{"formula": "potassium thallium oxide KTlO2", "sg": "No. 164", "case": "lattice fixed to that of KInO2", "xc": "PBEsol", "theoretical bandgap energy [eV]": 1.2}